Calculated properties

Formula	Space group	Case	Functional	Remark	Result	experiment
CuAsSe2	Pnma	Mn substituting for Cu, 6.25% Mn	B3PW91	doubtful	calculated largest Eg near the Fermi energy 0.417 eV	-
baddeleyite-type TiO2	P21/c, monoclinic	substitutional In impurity at the Ti site, substituted fraction x = 1/8	r²SCANh	doubtful: the moment doesn't fit the electron count, so bands are partly filled on this k-mesh	calculated largest Eg near the Fermi energy 2.959 eV; calculated HOMO-LUMO energy gap ΔEHL 0.000 eV; net spin magnetization integrated over the cell 0.833 Bohr magnetons; highest spin magnetic moment among all atomic sites 0.162 Bohr magnetons	undoped TiO2 (phase not stated): band gap = 3.05 eV (above 800 K)
InGa6As7	Cm, monoclinic	-	HSE	-	calculated largest Eg near the Fermi energy 0.898 eV; calculated HOMO-LUMO energy gap ΔEHL 0.898 eV	-
Rb2AgCoCl6	Fm-3m, cubic	neutral Ag-on-Rb antisite, cell size N_atoms = 40	HSE	-	calculated largest Eg near the Fermi energy 2.092 eV; calculated HOMO-LUMO energy gap ΔEHL 2.092 eV	-